{"compound": "Ru(101̄1): cyclo[CH(CH₂CH₃)CH₂CH₂CH₂CH₂CH₂]* → cyclo[C(CH₂CH₃)CH₂CH₂CH₂CH₂CH₂]* + H*", "method": "rev-vdW-DF2", "remark": "not checked against measurements", "reaction energy (each species adsorbed separately) [eV]": 0.04}
{"compound": "bare Mo(110)", "system": "reaction EtOH → C2H5O* + H* (by C-H scission; EtOH = ethanol), 1.12 nm² cell", "method": "rev-vdW-DF2//r²SCAN+rVV10", "remark": "not checked against measurements", "reaction energy (from the separated reactants to the adsorbed products) [eV]": -1.42}